1. orthorhombic TlRbSe3 (#36): r2SCAN+rVV10 ⟨V_Bader⟩(Rb) 27.6 Å3, ⟨V_Bader⟩(Tl) 32.5 Å3, ⟨V_Bader⟩(Se) 31.5 Å3
2. Sr3Mg4Ge4 (Immm): r²SCAN ⟨V_Bader⟩(Sr) 20.2 Å3, ⟨V_Bader⟩(Mg) 8.0 Å3, ⟨V_Bader⟩(Ge) 43.5 Å3
3. C8H20Cu4N2O18P4 (P-1): r2SCAN+rVV10 ⟨V_Bader⟩(N) 12.2 Å3, ⟨V_Bader⟩(H) 3.9 Å3, ⟨V_Bader⟩(Cu) 10.5 Å3, ⟨V_Bader⟩(C) 9.3 Å3, ⟨V_Bader⟩(P) 3.4 Å3, ⟨V_Bader⟩(O) 15.7 Å3
4. orthorhombic Zn3CaSr (#63): r²SCAN ⟨V_Bader⟩(Sr) 20.5 Å3, ⟨V_Bader⟩(Ca) 17.3 Å3, ⟨V_Bader⟩(Zn) 29.9 Å3
5. monoclinic MoUSr2O6 (#14): r2SCAN+U ⟨V_Bader⟩(Sr) 16.6 Å3, ⟨V_Bader⟩(U) 15.0 Å3, ⟨V_Bader⟩(Mo) 12.4 Å3, ⟨V_Bader⟩(O) 13.9 Å3
6. vacancy-ordered double perovskite Rb2TeBr6 (#225): r2SCAN+rVV10 ⟨V_Bader⟩(Rb) 29.9 Å3, ⟨V_Bader⟩(Te) 19.1 Å3, ⟨V_Bader⟩(Br) 37.9 Å3
7. La2Ti2O7 (C2/m): r²SCAN ⟨V_Bader⟩(La) 20.1 Å3, ⟨V_Bader⟩(Ti) 8.3 Å3, ⟨V_Bader⟩(O) 17.8 Å3
8. triclinic TcBaTl2I8 (#2): r2SCAN+rVV10 ⟨V_Bader⟩(Tl) 32.7 Å3, ⟨V_Bader⟩(Ba) 30.5 Å3, ⟨V_Bader⟩(Tc) 16.1 Å3, ⟨V_Bader⟩(I) 46.6 Å3
9. WMo2 (Fmmm): r²SCAN ⟨V_Bader⟩(W) 16.4 Å3, ⟨V_Bader⟩(Mo) 15.4 Å3
10. NiCuSb2 (P-3m1): r²SCAN ⟨V_Bader⟩(Ni) 13.0 Å3, ⟨V_Bader⟩(Cu) 13.5 Å3, ⟨V_Bader⟩(Sb) 23.3 Å3
11. trigonal TaPtBaO6 (#149): r²SCAN ⟨V_Bader⟩(Ba) 26.1 Å3, ⟨V_Bader⟩(Pt) 12.1 Å3, ⟨V_Bader⟩(Ta) 9.2 Å3, ⟨V_Bader⟩(O) 15.5 Å3
12. tetragonal In2Zn2Ag (#127): r²SCAN ⟨V_Bader⟩(Ag) 21.6 Å3, ⟨V_Bader⟩(Zn) 16.2 Å3, ⟨V_Bader⟩(In) 22.5 Å3
13. monoclinic Sn3NiCa2 (#8): r²SCAN ⟨V_Bader⟩(Ca) 15.0 Å3, ⟨V_Bader⟩(Ni) 20.1 Å3, ⟨V_Bader⟩(Sn) 32.1 Å3
14. tetragonal Ag2MgGe (#123): r²SCAN ⟨V_Bader⟩(Mg) 6.0 Å3, ⟨V_Bader⟩(Ag) 20.7 Å3, ⟨V_Bader⟩(Ge) 22.7 Å3
15. monoclinic InMnAc2O6 (#12): r2SCAN+U ⟨V_Bader⟩(Mn) 7.8 Å3, ⟨V_Bader⟩(In) 10.9 Å3, ⟨V_Bader⟩(Ac) 20.9 Å3, ⟨V_Bader⟩(O) 12.9 Å3
16. tetragonal NaK2PO4 (#82): r²SCAN ⟨V_Bader⟩(K) 19.8 Å3, ⟨V_Bader⟩(Na) 8.8 Å3, ⟨V_Bader⟩(P) 2.9 Å3, ⟨V_Bader⟩(O) 18.0 Å3
17. Ca5MgTe6 (C2/m): r2SCAN+rVV10 ⟨V_Bader⟩(Ca) 14.6 Å3, ⟨V_Bader⟩(Mg) 7.3 Å3, ⟨V_Bader⟩(Te) 48.5 Å3
18. triclinic C20H32CdN4O6S2 (#2): r2SCAN+rVV10 ⟨V_Bader⟩(N) 10.9 Å3, ⟨V_Bader⟩(H) 6.0 Å3, ⟨V_Bader⟩(Cd) 15.6 Å3, ⟨V_Bader⟩(C) 9.9 Å3, ⟨V_Bader⟩(O) 16.7 Å3, ⟨V_Bader⟩(S) 5.0 Å3
19. Sc3PdGa3Si2 (P-62m): r²SCAN ⟨V_Bader⟩(Sc) 11.4 Å3, ⟨V_Bader⟩(Pd) 21.0 Å3, ⟨V_Bader⟩(Ga) 16.8 Å3, ⟨V_Bader⟩(Si) 23.1 Å3
20. monoclinic C8H8BF2LiN2O4 (#11): r2SCAN+rVV10 ⟨V_Bader⟩(F) 14.9 Å3
21. Fe3O2F4 (P1): r2SCAN+U ⟨V_Bader⟩(Fe) 8.3 Å3, ⟨V_Bader⟩(O) 13.7 Å3, ⟨V_Bader⟩(F) 12.5 Å3
22. C7H16ClN3SSn (P-1): r2SCAN+rVV10 ⟨V_Bader⟩(N) 13.8 Å3, ⟨V_Bader⟩(H) 6.3 Å3, ⟨V_Bader⟩(Sn) 15.7 Å3, ⟨V_Bader⟩(C) 10.0 Å3, ⟨V_Bader⟩(S) 29.0 Å3, ⟨V_Bader⟩(Cl) 34.5 Å3
23. orthorhombic Hg5Na (#65): r²SCAN ⟨V_Bader⟩(Na) 9.9 Å3, ⟨V_Bader⟩(Hg) 28.1 Å3
24. MoTe2 (C2/m): r2SCAN+rVV10 ⟨V_Bader⟩(Mo) 15.4 Å3, ⟨V_Bader⟩(Te) 31.6 Å3